According to GGA-PBEsol, the neutral V_Ti defect in tetragonal ordered Hf0.5Ti0.5C (space group P4/mmm, No. 123) (32-atom cell) has a DOS within ~0.4 eV of E_F of 0.266 states/eV per atom.
At the WC level, a (10-11)-oriented surface of rhombohedral Mo2N (space group R-3m, No. 166) (4.9 Å film) shows a computed band gap E_g of 0.0 eV. Experimentally, bulk Mo2N (phase not stated) has a band gap of 0 eV (a metal, no gap).
At the rVV10 level, a (110)-oriented surface of chalcopyrite CuGaSe2 (space group I-42d, No. 122) (7.9 Å film) shows an ionisation energy of 5.2 eV.
At the HSE06@PBE level, cubic ordered ZnTe0.25Se0.75 (space group P-43m, No. 215) shows a computed largest energy gap near the Fermi level of 1.958 eV and a computed E_LUMO − E_HOMO of 1.958 eV.
According to r²SCAN, c-Si has a computed largest energy gap near the Fermi level of 0.781 eV and a computed E_LUMO − E_HOMO of 0.781 eV. As measured, it has a band gap of 1.14 eV (undoped).
At the GGA-PBE level, monoclinic ordered Mg0.125Cd0.125Zn0.75O (space group Pm, No. 6) shows a computed band gap E_g of 0.7 eV.
At the revPBE level, an isolated sheet of Cl3Cr shows a magnetic moment per atom of 0.8 μ_B/atom.
At the PBE+D3(BJ) level, orthorhombic GeIn2O7Si (space group Imma, No. 74) (remark: doubtful: it includes the strain energy of another functional's geometry) shows an In2Ge2O7–In2Si2O7 mixing energy (Fd-3m endmembers as reference) of -2.354 meV/atom.
According to DFT-LDA, TaNbWC3 (space group I4mm) has a formation energy per atom of -0.4 eV/atom.
According to PBE+D3(BJ), vanadium replacing Ti in trigonal S4SnTi (space group P3m1, No. 156) (1 in 4) has a cell spin magnetic moment of 1.002 Bohr magnetons and a largest local spin magnetic moment μ_spin of 0.984 Bohr magnetons.
According to DFT-LDA, InGaSb2 (space group C222) has a DOS within ~0.4 eV of E_F of 0.411 states/eV per atom.
According to optB88-vdW, a (010)-oriented surface of orthorhombic InN3Sc2 (space group Immm, No. 71) (9.1 Å film) has a computed band gap E_g of 1.2 eV.
At the r2SCAN+rVV10 level, L10 NiCu (space group P4/mmm) (remark: doubtful) shows a DOS within ~0.4 eV of E_F of 1.052 states/eV per atom.
At the AM05 level, the Ru_Mo defect in a sheet of ordered W0.5Mo0.5O2 (1 in 6) shows an ionisation energy of 6.0 eV.
At the r²SCAN level, NaLiCO3 (space group C2/m) (remark: doubtful: the cell and its end members may not have kept one structure) shows a Na2CO3–Li2CO3 mixing energy (C2/m endmembers as reference) of 56.29 meV/atom.
According to optB88-vdW, a sheet of AlCl3 (space group C2/m) (1 layer) has an electron affinity (EA) of 2.7 eV.